VZr₂S₂Se₄ (P3m1, No. 156); r2SCAN+D3(BJ) (remark: without LO-TO splitting); highest optical phonon frequency at Γ: 335 cm^-1
CuAuRb₂Te₂ (P-6m2, No. 187); DFT (PBEsol) (remark: without LO-TO splitting); highest optical phonon frequency at Γ: 143 cm^-1
NbCsO₃ (R3m, No. 160); DFT (PBEsol) (remark: without LO-TO splitting); highest optical phonon frequency at Γ: 638 cm^-1
Zn₂PdMg (P4/mmm, No. 123); r2SCAN meta-GGA (remark: without LO-TO splitting); highest optical phonon frequency at Γ: 293 cm^-1
AlSCl (P2₁/m, No. 11); PET-OMat-S+D3(BJ) (machine-learned potential) (remark: without LO-TO splitting); highest optical phonon frequency at Γ: 586 cm^-1
Au2ZnSiS4 (Pmn21), -2.4% biaxial strain in the (001) plane; HSE06 hybrid DFT (remark: without LO-TO splitting); highest optical phonon frequency at Γ: 529 cm^-1
InK₂RbCl₄ (P2/m, No. 10); DFT (PBEsol) (remark: without LO-TO splitting); highest optical phonon frequency at Γ: 147 cm^-1
Ir₇Ti (Fm-3m, No. 225), (001) in-plane biaxial strain of +1%; HSE06 hybrid DFT (remark: without LO-TO splitting); highest optical phonon frequency at Γ: 212 cm^-1
ZnAg₂CdBa (F222, No. 22); HISS (remark: without LO-TO splitting); highest optical phonon frequency at Γ: 131 cm^-1
W2Nb2Ge3Si5 (P4mm); DFT (PBEsol) (remark: without LO-TO splitting); highest optical phonon frequency at Γ: 363 cm^-1
Ga₃InTe₃S (P3m1, No. 156), under 0.5 GPa; r2SCAN+D3(BJ) (remark: without LO-TO splitting); highest optical phonon frequency at Γ: 294 cm^-1
AlPd₂Nb (P4/mmm, No. 123), under 8 GPa; r2SCAN meta-GGA (remark: without LO-TO splitting); highest optical phonon frequency at Γ: 338 cm^-1
NiBaO₂ (Cmcm, No. 63); rigid-ion Morse (force field) (remark: doubtful: it relaxed to a cell whose proportions differ from the given one's by over 8%; without LO-TO splitting); highest optical phonon frequency at Γ: 620 cm^-1
Co3MoN4 (Pmn21); DFT (PBEsol) (remark: without LO-TO splitting); highest optical phonon frequency at Γ: 694 cm^-1
Co₃RuY₂ (R-3m, No. 166); MACE-MPA-0 (machine-learned potential) (remark: without LO-TO splitting); highest optical phonon frequency at Γ: 216 cm^-1
Zn₂Mg₃O₅ (I4/mmm, No. 139); DFT (PBEsol) (remark: without LO-TO splitting); highest optical phonon frequency at Γ: 608 cm^-1
vacancy-ordered double perovskite TiRb₂Cl₆ (Fm-3m, No. 225); r2SCAN meta-GGA (remark: without LO-TO splitting); highest optical phonon frequency at Γ: 329 cm^-1
Ga₅Zr₃ (Pmmm, No. 47); r2SCAN meta-GGA (remark: without LO-TO splitting); highest optical phonon frequency at Γ: 245 cm^-1
IrCsTe₂ (R-3m, No. 166), +0.75% strain applied along the [0001] axis; DFT (PBEsol) (remark: without LO-TO splitting); highest optical phonon frequency at Γ: 176 cm^-1
α-BeO, under 4 GPa; DFT (PBEsol) (remark: without LO-TO splitting); highest optical phonon frequency at Γ: 885 cm^-1; vs measured: BeO (bromellite, P63mc) at ambient pressure: highest zone-centre phonon 1097 cm⁻¹ (Raman)
Rh₂OsTa (P4/mmm, No. 123); HISS (remark: doubtful: differences from other cells or methods may come from unequal k-meshes, smearings or other settings; without LO-TO splitting); highest optical phonon frequency at Γ: 247 cm^-1
Sn₂SrBaN₄ (I-4, No. 82), +1% strain applied along the [110] axis; DFT (PBEsol) (remark: without LO-TO splitting); highest optical phonon frequency at Γ: 653 cm^-1
PbCr₅ (Cmmm, No. 65); MACE-MPA-0 (machine-learned potential) (remark: without LO-TO splitting); highest optical phonon frequency at Γ: 266 cm^-1
NbCo₂Si₂ (I4/mmm, No. 139), (100) in-plane biaxial strain of +0.8%; DFT (PBEsol) (remark: without LO-TO splitting); highest optical phonon frequency at Γ: 550 cm^-1
TiSSe (P3m1, No. 156); rVV10 (remark: without LO-TO splitting); highest optical phonon frequency at Γ: 353 cm^-1
PdBaS₂O₆ (C2/c, No. 15); MACE-MPA-0 (machine-learned potential) (remark: without LO-TO splitting); highest optical phonon frequency at Γ: 941 cm^-1
Y2AuO2 (I4/mmm); r2SCAN meta-GGA (remark: without LO-TO splitting); highest optical phonon frequency at Γ: 539 cm^-1
Sn₃ZrSe₈ (R-3m, No. 166); DFT-LDA (remark: without LO-TO splitting); highest optical phonon frequency at Γ: 244 cm^-1
Al₂Ga₂Sr₂TeS₇ (Cm, No. 8); r2SCAN meta-GGA (remark: without LO-TO splitting); highest optical phonon frequency at Γ: 465 cm^-1
HgCd₃Te₄ (R3m, No. 160); AM05 (remark: without LO-TO splitting); highest optical phonon frequency at Γ: 166 cm^-1
Zn₃Cd₂MgO₆ (P3m1, No. 156); MACE-MPA-0 (machine-learned potential) (remark: without LO-TO splitting); highest optical phonon frequency at Γ: 550 cm^-1
Ba2ZrPbO6 (Fm-3m); DFT (PBEsol) (remark: without LO-TO splitting); highest optical phonon frequency at Γ: 747 cm^-1